Simulation summary

amorphous SiO₂ with 4.1×10¹⁴ OH/cm², pentakis(dimethylamido)tantalum adsorbed on a full inhibitor layer of bis(dimethylamino)dimethylsilane (bound by SiMe2(NMe2)2 + H* → SiC4H12N* + C2H7N; 2.1 per nm²), less one molecule per cell,, 1.45 nm² slab cell, gas phase at 10 Pa
functional: transition-state theory on HSE06-D3(BJ)//r2SCAN+rVV10
remark: not checked against measurements; one patch of a glass that a learned potential made; the reference layer relaxed to a lower form; the slab has a lower form; with estimated vibrations
log10 of the equilibrium site occupancy (fraction of sites) by the intact molecule at 250 °C, neglecting reactions: -7.4